| Compound | Space group | Case | Theory | Remark | Result |
|---|---|---|---|---|---|
| amorphous form of In2O3 | - | O atom (bonded to 3 In; 3.85 Å from the defect) at an O vacancy (charge 0; the missing O was bonded to 4 In; nearest metals In at 1.8 Å, In at 2.0 Å, In at 2.6 Å, In at 3.0 Å and In at 3.7 Å) | LAK on r2SCAN geometries | such values missed their lab check; a learned potential made the glass; it may ionize in a larger cell | C_Q (e²qQ/h) of ¹⁷O 4.57 MHz |
| *AlHF2 → *AlF2 + *H over Mo(110) | - | - | harmonic transition-state theory on RPBE//rev-vdW-DF2 | - | log10 of the reverse rate coefficient in s⁻¹ per surface site at 300 °C, for unit coverages of the reacting species 12.9; log10 of the reaction probability per gas-surface collision at 300 °C 0.0 |
| alpha-Al2O3 | R-3c | interstitial N, charge -1 | r2SCAN | such values missed their lab check, which had only other elements | ΔEB(Al 2p) w.r.t. perfect bulk (initial-state approx., 1 atom, 1.8 Å from defect center) -0.74 eV; initial-state Al 2p ΔBE referenced to the defect-free host (1 atom, distance to defect center 1.9 Å, algebraic minimum over 2 nonequivalent sites at that distance) -0.81 eV; Al 2p BE(defective) − BE(pristine), initial state only, single atom, higher-valued of 2 kinds of site at 1.9 Å from the defect centre -0.53 eV; ΔEB(Al 2p) w.r.t. perfect bulk (initial-state approx., 1 atom, 2.5 Å from defect center) -0.48 eV; ΔEB(Al 2p) w.r.t. perfect bulk (initial-state approx., 1 atom, 2.9 Å from defect center) -0.33 eV; ΔEB(Al 2p) w.r.t. perfect bulk (initial-state approx., 1 atom, 5.3 Å from defect center) -0.62 eV |
| gaseous cyclo[CH(CH2CH3)CH2CH2CH2CH2] | - | 10 Pa in N2 carrier gas at 100 Pa | unimolecular rate theory on PBE0-D3(BJ) | the same calculation in ωB97M-V missed its lab check on main-group rates; faster routes may be missing | log10 of the upper limit to the total single-step unimolecular decomposition rate in s⁻¹ at 100 °C -26.9; log10 of the upper limit to the total single-step unimolecular decomposition rate in s⁻¹ at 200 °C -16.9; log10 of the upper limit to the total single-step unimolecular decomposition rate in s⁻¹ at 300 °C -10.4; log10 of the upper limit to the total single-step unimolecular decomposition rate in s⁻¹ at 400 °C -5.8; temperature at which the maximum estimate of the total one-step unimolecular dissociation rate reaches 0.01 s⁻¹ 515 °C |